| Formula | Space group | System | Functional | Remark | Result |
|---|---|---|---|---|---|
| In2HfSiO7 | Cm | - | DFT (PBEsol) | doubtful | directionally averaged hole effective mass (harmonic mean) 2.679 m0 |
| BaMg2AgSi(100) surface | I4mm | thickness t = 9.1 Å | HSE06 hybrid DFT | - | density of states within about 0.2 eV of the Fermi energy 0.390 states/eV per atom |
| Zr2NbCo4Ge4 | Imm2 | - | r2SCAN meta-GGA | - | density 8.394 g/cc; mean nearest-neighbour distance 2.453 Å; a 3.794 Å; lattice parameter b 6.570 Å; lattice constant c 12.72 Å; average distance between Nb and its 6 nearest neighbours 2.766 Å |
| VSn2O6 | C2/m | - | GAM | - | cell volume per atom 12.4 A^3/atom |
| MgCd3Zn2S6 | P31m | - | r2SCAN+D4 | - | calculated Eg (direct) 2.198 eV |
| Y5PtZn4(110) surface | P4/mmm | thickness t = 10.0 Å | DFT (PBEsol) | - | γ_surf 1.19 J m⁻² |
| Ta5Nb3C8 | R-3m | - | r2SCAN+SOC | doubtful: it includes the strain energy of another functional's geometry | ΔHf -0.72 eV per atom |
| WRh3Al2 | - | (101) thin film, t_film ≈ 11 Å, surface ∥ parent {301}_tet, Ti replacing the outermost Al | DFT (PBEsol) | - | calculated band gap 0.00 eV |
| Pd2Te2SeS | P3m1 | two-dimensional crystal, 3-layer | DFT-LDA | - | calculated band gap 0.00 eV |
| AgC4N3 | Ima2 | Br(Ag) center, 1 out of 4 | HLE17 | - | calculated largest energy gap near the Fermi level 1.994 eV; calculated E_LUMO − E_HOMO 1.994 eV |
| Cd7ZnSe5Te3 | Pm | neutral Zn(Te) center (site 3 of 3), 32-atom supercell | DFT-LDA | - | calculated E_LUMO − E_HOMO 0.049 eV |
| Al7As5Sb2 | I-4m2 | neutral O(i) center, pure-element reservoirs, 28-atom supercell | r2SCAN meta-GGA | - | formation energy -2.13 eV |
| Zr2CoNiPd2Ge3 | Amm2 | - | DFT (PBEsol) | doubtful: the cell and its end members may not have kept one structure | ΔH_mix relative to Zr2CoPd3Ge3 (Amm2) and Zr2CoNi3Ge3 (Amm2) 11.89 meV atom⁻¹ |
| CaScSe2(10-10) surface | R-3m | thickness t = 4.5 Å | MACE-MPA-0 (machine-learned potential) | - | γ_surf 0.65 J m⁻² |
| BiTeS2O | P4/nmm | (101) surface, 11.3 Å film | HSE06 hybrid DFT | - | work function Φ 4.86 eV |
| In2Al3As3Sb2 | Imm2 | Sn(Sb) center (next to 4 Al), 1 out of 10 | AM05 | doubtful: it includes the strain energy of another functional's geometry | ΔE_sub 1.22 eV |
| BaMg2Ga6(100) surface | Immm | thickness t = 4.3 Å | PET-OMat-S (machine-learned potential) | - | γ_surf 0.53 J m⁻² |
| WAu2 | Cmcm | - | DFT (PBEsol) | - | density of states within about 0.4 eV of the Fermi energy 0.740 states/eV per atom |
| Au6Ag5In | Immm | - | r2SCAN meta-GGA | - | a 4.189 Å; lattice parameter b 8.213 Å; lattice constant c 12.34 Å; density 14.37 g/cc; mean nearest-neighbour distance 2.880 Å; minimum nearest-neighbour distance 2.864 Å |
| Ti3MoGa2(110) surface | P4/mmm | thickness t = 6.8 Å | HSEsol | doubtful: it includes the strain energy of another functional's geometry | γ_surf 2.26 J m⁻² |
| RhPt2Zn(100) surface | I4/mmm | thickness t = 3.8 Å | HSEsol | - | magnetic moment per atom 0.28 μB/atom |
| D022 WNi3 | - | neutral V(Ni) center (site 1 of 2), supercell size: 36 atoms, chemical potential limit: W-rich | r2SCAN+rVV10 | - | formation energy 1.77 eV |
| SrIn8 | I4/mmm | neutral Sr(In) center (next to 11 In and 1 Sr), 27-atom supercell | DFT-LDA | - | density of states within about 0.4 eV of the Fermi energy 0.443 states/eV per atom |
| Cs2Ga2As2O | C2/m | (110) surface, 11.4 Å film | HSE06 hybrid DFT | - | mean nearest-neighbour distance 2.414 Å; slab thickness between the outermost nuclei 11.30 Å; minimum nearest-neighbour distance 1.819 Å |